{"compound": "monoclinic NbSb2(10-1)/hexagonal Hf(0001)", "method": "r2SCAN+rVV10", "interfacial work of separation [J/m^2]": 2.46, "shortest nearest-neighbour distance across the interface [Å]": 2.69, "interfacial contact potential [eV]": 0.24}
{"compound": "Al(111)/rock salt-type ScN(001) interface", "method": "r2SCAN+rVV10", "remark": "this method failed its lab check", "interfacial work of separation [J/m^2]": 1.39, "work of adhesion (capped at twice the metal surface energy) [J/m^2]": 1.39, "equilibrium wetting angle θ_eq [°]": 70}
{"compound": "Pnma SrSnO3(010) on Pnma SrHfO3(010)", "method": "r2SCAN+rVV10", "interfacial work of separation [J/m^2]": 3.20, "shortest nearest-neighbour distance across the interface [Å]": 2.04, "interface dipole potential step ΔV [eV]": 1.80}
{"compound": "P42/nmc HfO2(101) on C2/m HgCdO2(100)", "method": "r2SCAN+rVV10", "interfacial work of separation [J/m^2]": 1.72, "shortest nearest-neighbour distance across the interface [Å]": 2.13, "interface dipole potential step ΔV [eV]": 0.88}
{"compound": "rhombohedral SrCN2(01-12)/orthorhombic ScAlN2(110) [wurtzite (10-10)]", "method": "r2SCAN+rVV10", "interfacial work of separation [J/m^2]": 1.20, "shortest nearest-neighbour distance across the interface [Å]": 1.98, "interface dipole potential step ΔV [eV]": -0.88}
{"compound": "Pm-3m TmAu(110) on Fd-3m TiW(110) [bcc (110)]", "method": "r2SCAN+rVV10", "interfacial work of separation [J/m^2]": 3.03, "shortest nearest-neighbour distance across the interface [Å]": 2.74, "interfacial contact potential [eV]": -1.18}
{"compound": "B1 NdTe(100)/orthorhombic Cd2GeAs4(001)", "method": "r2SCAN+rVV10", "remark": "this method failed a lab check: work of separation", "interfacial work of separation [J/m^2]": 0.84}
{"compound": "Cu(111)/Ca-terminated orthorhombic perovskite-type CaZrO3(010) interface", "method": "r2SCAN+rVV10", "remark": "this method failed a lab check: a work of adhesion's change between two substrates", "interfacial work of separation [J/m^2]": 0.96, "work of adhesion (capped at twice the metal surface energy) [J/m^2]": 0.96, "equilibrium wetting angle θ_eq [°]": 119}
{"compound": "monoclinic Ir4Si5(001)/face-centered cubic Pb(111)", "method": "r2SCAN+rVV10", "interfacial work of separation [J/m^2]": 1.95, "shortest nearest-neighbour distance across the interface [Å]": 3.00, "interfacial contact potential [eV]": 1.03}
{"compound": "double-layer ZrSiTe", "method": "r2SCAN+rVV10", "remark": "this method failed a lab check: work of separation", "work of adhesion [J/m^2]": 0.456}
{"compound": "cubic BaO(100)/tetragonal SnO2(100)", "method": "r2SCAN+rVV10", "interfacial work of separation [J/m^2]": 0.64, "shortest nearest-neighbour distance across the interface [Å]": 2.86, "interface dipole potential step ΔV [eV]": -2.53}
{"compound": "orthorhombic BaPd(111)/columbite-type MgNb2O6(100)", "method": "r2SCAN+rVV10", "remark": "this method failed a lab check: work of separation", "interfacial work of separation [J/m^2]": 1.70}
{"compound": "cubic CoSi2(111)/hexagonal Hf(0001)", "method": "r2SCAN+rVV10", "interfacial work of separation [J/m^2]": 4.10, "shortest nearest-neighbour distance across the interface [Å]": 2.54, "interfacial contact potential [eV]": 0.58}
{"compound": "orthorhombic Sr2SnS4(010)/rhombohedral ScBO3(10-14)", "method": "r2SCAN+rVV10", "interfacial work of separation [J/m^2]": 0.57, "shortest nearest-neighbour distance across the interface [Å]": 2.34, "interface dipole potential step ΔV [eV]": -0.48}
{"compound": "tetragonal MgF2(101)/tetragonal GeO2(100)", "method": "r2SCAN+rVV10", "interfacial work of separation [J/m^2]": 1.86, "shortest nearest-neighbour distance across the interface [Å]": 1.99, "interface dipole potential step ΔV [eV]": -1.72}
{"compound": "orthorhombic LaYO3(110)/trigonal CaMg2N2(0001)", "method": "r2SCAN+rVV10", "interfacial work of separation [J/m^2]": 1.09, "shortest nearest-neighbour distance across the interface [Å]": 1.94, "interface dipole potential step ΔV [eV]": -0.44}
{"compound": "rhombohedral Ba3W2O9(01-12)/t-ZrO2(100)", "method": "r2SCAN+rVV10", "interfacial work of separation [J/m^2]": 0.85, "shortest nearest-neighbour distance across the interface [Å]": 2.15, "interface dipole potential step ΔV [eV]": -0.33}
{"compound": "antifluorite Ir2P(111)/scheelite-type CaWO4(101)", "method": "r2SCAN+rVV10", "remark": "this method failed a lab check: work of separation", "interfacial work of separation [J/m^2]": 0.77}
{"compound": "orthorhombic FeAl6(100)/SiC(110) [F-43m]", "method": "r2SCAN+rVV10", "remark": "this method failed a lab check: work of separation", "interfacial work of separation [J/m^2]": 2.83}
{"compound": "cubic ZrMo2(111)/hexagonal Ta4AlC3(0001)", "method": "r2SCAN+rVV10", "interfacial work of separation [J/m^2]": 5.82, "shortest nearest-neighbour distance across the interface [Å]": 2.82, "interfacial contact potential [eV]": -0.22}
{"compound": "Ag(001)/anti-rutile-type Ti2N(101) interface", "method": "r2SCAN+rVV10", "interfacial work of separation [J/m^2]": 2.41, "work of adhesion (capped at twice the metal surface energy) [J/m^2]": 2.41, "equilibrium wetting angle θ_eq [°]": 30, "interfacial distance [Å]": 2.05}
{"compound": "trigonal Ge2Sb2Te5(0001)/hexagonal Na3As(0001)", "method": "r2SCAN+rVV10", "interfacial work of separation [J/m^2]": 0.47, "shortest nearest-neighbour distance across the interface [Å]": 3.17, "interface dipole potential step ΔV [eV]": 1.83}
{"compound": "hexagonal NiSb(10-10)/orthorhombic GeAsSe(001)", "method": "r2SCAN+rVV10", "remark": "this method failed a lab check: work of separation", "interfacial work of separation [J/m^2]": 0.28}
{"compound": "hexagonal WC(11-20)/hexagonal MnTe(10-12)", "method": "r2SCAN+rVV10", "remark": "this method failed a lab check: work of separation", "interfacial work of separation [J/m^2]": 2.40}